Within PBEsol ΔSCF on r2SCAN+rVV10 geometries, a surface W atom (bonded to 2 O and 10 W, and to C of the adsorbate; 1.1 Å below the adsorbate-free surface's top heavy atom) beside the adsorbed product of the step InMe3 → InMe2* + Me* on W(110), with half a layer of O in threefold hollows (2×1) (coverage 0.88 per nm²) (remark: its lab check passed, but had no case like this; the product may have lower forms) is found to have a W 4f7/2 binding energy (referenced to the Fermi level, calibrated to one measured line) of 31.84 eV and a ΔBE(W 4f7/2) vs. the substrate peak of 0.44 eV.